Simulation summary

1. Ge3Si13 (space group Cm, monoclinic), neutral germanium vacancy (next to 3 Ge and 1 Si), 32-atom cell: GGA-PBEsol average outward relaxation of the first-neighbor shell around the defect -0.216 Å, maximum change in position of a host atom 0.429 Å
2. Ge2Sc2Se5 (space group P-3m1, trigonal), sheet, 2 layers: r²SCAN+rVV10 theoretical minimum direct energy gap 1.043 eV
3. 3R-molybdenum disulphide, neutral sulfur vacancy (site 2 of 2), under +1.5% of biaxial strain in the (0001) plane, 36-atom cell: GGA-PBEsol theoretical largest energy gap near the Fermi level 0.307 eV, theoretical energy of the lowest unoccupied state relative to the highest occupied state 0.166 eV
4. (001)-oriented TaNbW2 surface (space group C2/c, monoclinic), 4.6 Å film: LDA vacuum work function 4.47 eV
5. Mo3FeCo2B3 (space group Amm2, orthorhombic): GGA-PBEsol DOS near E_F (about ±0.4 eV) 0.754 states/eV per atom, spin polarization around the Fermi energy -1.38 %, maximum atom-resolved spin moment 1.259 μB, ΔE_mix vs. P-62m MoFeB and P-62m MoCoB -2.038 meV per atom
6. defect stannite ZnIn2Se4 (space group I-42m), (101) surface, 5.1 Å film: HSE06@PBE ionisation energy 6.80 eV
7. Li6CdBr8 (space group Fm-3m, cubic): SevenNet-l3i5+D3(BJ) (machine-learned potential) ΔH_f -1.62 eV per atom
8. (001)-oriented rock-salt potassium chloride surface (space group Fm-3m, cubic), 12.5 Å film: HSE electron affinity (EA) 0.98 eV [measured: KCl (Fm-3m): electron affinity 0.4 eV]